First-principles data

Task: estimate the the RPA on the volume (on r²SCAN's orbitals) result for GaZrNbO6 (No. 102).
Answer: V0 (RPA) 11.52 Å3/atom

Task: estimate the AFQMC on cohesion (with the RPA's size correction) result for AgMg2GaTe4 (No. 121).
Answer: E_coh (AFQMC) 3.00 eV atom⁻¹ and correlation fraction of the cohesive energy (E_coh^corr/E_coh) 40 %

Task: estimate the r²SCAN+U result for ZnNi2O4 (I41/a).
Answer: theoretical density 5.95 g/cm^3 and formation energy with respect to competing phases -20 meV atom⁻¹

Task: estimate the r²SCAN+rVV10 result for Ca13Al14 (No. 12).
Answer: volume per atom 25.6 Å3/atom

Task: estimate the G0W0 from HSE06 with spin-orbit coupling result for Ge4Sb2Te7 (GST427) (No. 166).
Answer: signed inversion gap at the G0W0 level (negative when bands are inverted) 0.33 eV and G0W0 class margin 0.33 eV

Q: What does DFT-HSE06 give for K2NiF4-type distrontium titanate?
A: The Young's modulus calculated with HSE06 is 207 GPa, the shear modulus of elasticity is 82.8 GPa, the B (HSE06) is 139 GPa and the isotropic aggregate Poisson's ratio is 0.251.

Q: What does DFT-HSE06 give for half-Heusler TiPtSn?
A: The calculated bandgap is 1.31 eV.

Task: estimate the DFT-HSE06 result for SrZn2O3 (No. 71).
Answer: calculated bandgap 2.99 eV

Q: What does DFT-r2SCAN give for wurtzite gallium mononitride?
A: The heat of formation is -0.65 eV atom⁻¹.
Experiment gives it a formation enthalpy of -37.7 kcal/mol (N2 equilibrium pressure).

Task: estimate the DFT-r2SCAN result for MnPdSb6 (C2/m).
Answer: theoretical density 6.89 g/cm^3, formation energy with respect to competing phases 22 meV atom⁻¹, cohesive energy Ec 2.99 eV atom⁻¹ and density of states at the Fermi energy 0.43 per eV per atom

Task: estimate the DFT-r2SCAN result for SrRh2H7 (No. 65).
Answer: shear modulus of elasticity 43 GPa and Young modulus 112 GPa

Q: What does r²SCAN+rVV10 give for β-gallium oxide hydroxide?
A: The shear modulus of elasticity is 106 GPa and the Young modulus is 260 GPa.

Task: estimate the DFT-r2SCAN result for Hf3Co2Si3 (Cmcm).
Answer: theoretical density 10.20 g/cm^3, formation energy with respect to competing phases 11 meV atom⁻¹, cohesive energy Ec 6.13 eV atom⁻¹ and density of states at the Fermi energy 0.50 per eV per atom

Q: What does derived from DFT (r²SCAN) give for LiSr2Nb3O10 (No. 119)?
A: The r2SCAN mean-field band gap underlying one-shot GW is 2.09 eV.

Q: What does DFT-r2SCAN give for Nd2(CN2)3 (neodymium(III) carbodiimide) (No. 167) (remark: 4f moments left out)?
A: The net magnetic moment μ is 0.00 μB/atom.

Q: What does r²SCAN+DMFT at 600 K with a fixed double counting give for Mn6FeGaN2 (No. 225)?
A: The smaller of the magnetic-ion shares of the valence and conduction band edge states in DMFT, taken as 0 when no gap exists or a wide band sets it is 0.00 %.